First-principles data

Q: What does r2SCAN give for PdZr5Sb3 (P63/mcm)?
A: The density-of-states ratio g(EF)/⟨g(E)⟩ (average taken on the fuller side) is 0.87 and the fuller-side mean DOS ⟨N(E)⟩ is 0.69 per eV per atom.

Task: estimate the r2SCAN result for Pb3Ca (Pm-3m).
Answer: density-of-states ratio g(EF)/⟨g(E)⟩ (average taken on the fuller side) 0.47 and fuller-side mean DOS ⟨N(E)⟩ 0.55 per eV per atom

Q: What does r2SCAN give for PtLiH2 (P4/mmm)?
A: The density-of-states ratio g(EF)/⟨g(E)⟩ (average taken on the fuller side) is 0.85 and the fuller-side mean DOS ⟨N(E)⟩ is 0.15 per eV per atom.

Task: estimate the r2SCAN result for AlPtSr (Pnma).
Answer: density-of-states ratio g(EF)/⟨g(E)⟩ (average taken on the fuller side) 0.95 and fuller-side mean DOS ⟨N(E)⟩ 0.51 per eV per atom